Simulation summary

Task: estimate the r2SCAN result for Ga2Cu2Er [I4/mmm] (remark: 4f moments left out).
Answer: net magnetization 0.00 μB/atom

Q: What does PBE give for O3-NaTiO2 [R-3m]?
A: The net magnetization is 0.00 μB/atom.

Q: What does r2SCAN give for BeNi2DySi [P4/nmm] (remark: 4f moments left out)?
A: The net magnetization is 0.00 μB/atom.

Task: estimate the r²SCAN+rVV10 result for WBiLiO6 [P312].
Answer: net magnetization 0.00 μB/atom

Q: What does r2SCAN give for PtRh3Ba2 [R-3m] (remark: the magnetic order is undecided)?
A: The net magnetization is 0.11 μB/atom.

Q: What does PBEsol give for PbPdRuTh2 [Pmc2_1]?
A: The net magnetization is 0.00 μB/atom.

Q: What does r2SCAN give for Co2ThGe2 [I4/mmm]?
A: The net magnetization is 0.35 μB/atom.

Q: What does r²SCAN+rVV10 give for K2CuSb [Cmcm]?
A: The net magnetization is 0.00 μB/atom.

Task: estimate the r2SCAN result for Y2BrF5 [P-3].
Answer: net magnetization 0.00 μB/atom

Q: What does r²SCAN+rVV10 give for Y2CI2 [R-3m]?
A: The net magnetization is 0.00 μB/atom.

Q: What does r2SCAN give for Zn2Cu3Sr [P6/mmm]?
A: The net magnetization is 0.00 μB/atom.

Q: What does r2SCAN give for Cu3Mn4As4 [P-42m]?
A: The net magnetization is 0.00 μB/atom.

Task: estimate the r2SCAN result for SnCu4Sc [F-43m].
Answer: net magnetization 0.00 μB/atom

Q: What does r²SCAN+D4 give for W2ZnS7 [C2]?
A: The net magnetization is 0.00 μB/atom.

Task: estimate the r²SCAN+rVV10 result for β-MoB.
Answer: net magnetization 0.00 μB/atom

Q: What does r2SCAN give for Lu5ScGa10O24 [C2]?
A: The net magnetization is 0.00 μB/atom.